[PBEsol+SOC] thortveitite-type scandium disilicate, Pd_Sc center, 1 of 8 replaced: net spin moment of the cell = 0.998 μB, largest spin moment on one atom = 0.597 μB, largest orbital moment on one atom, in size = 0.149 μB
[DFT-r2SCAN] wolframite-type MgMoO4 in P2/c, Zr substituting for Mo, 12.5% Zr: net spin moment of the cell = 2 μB, largest spin moment on one atom = 0.439 μB
[DFT-PBEsol] AlGa3P3Sb in No. 160, V_Sb⁰ center, 32-atom simulation cell (remark: doubtful): net spin moment of the cell = 1 μB, largest spin moment on one atom = 0.116 μB
[DFT-r2SCAN] CdCs2S2 in No. 72, P_S center, 1 of 12 replaced: net spin moment of the cell = 1 μB, largest spin moment on one atom = 0.544 μB
[DFT (LDA)] CuInSiTe4 in No. 82, Co_Cu center, 1 of 5 replaced: net spin moment of the cell = 0.000 μB, largest spin moment on one atom = 0.000 μB
[DFT-r2SCAN] BaSiSr in No. 216, V_Sr⁰ center, 24-atom simulation cell: net spin moment of the cell = 2 μB, largest spin moment on one atom = 0.277 μB
[DFT-PBEsol] Cl6NaTi2 in No. 162, Na_Ti⁰ center, 27-atom simulation cell (remark: doubtful: it relaxed to a cell whose proportions differ from the given one's by over 8%): net spin moment of the cell = 6 μB, largest spin moment on one atom = 1.068 μB
[LAK] pyrite-type N2Si, Ru_Si center, dopant: Ru, 25% (remark: doubtful: the moment doesn't fit the electron count, so bands are partly filled on this k-mesh): net spin moment of the cell = 1.888 μB, largest spin moment on one atom = 1.426 μB
[optPBE-vdW] CsF6FeGa in No. 149, O_i⁰ center, 27-atom simulation cell: net spin moment of the cell = 14 μB, largest spin moment on one atom = 3.955 μB
[GAM] FeK3O9Ta2 in No. 164, V_K⁰ center (site 2 of 2), 30-atom simulation cell: net spin moment of the cell = 7 μB, largest spin moment on one atom = 2.449 μB
[DFT-HSE06] Ag2F8InNi in No. 10, V_F⁰ center (next to 1 In), 24-atom simulation cell: net spin moment of the cell = 3 μB, largest spin moment on one atom = 1.767 μB
[HSE03] Ag3MnSe4 in No. 121, Mo_Mn center, 1 of 4 replaced: net spin moment of the cell = 7.05 μB, largest spin moment on one atom = 3.961 μB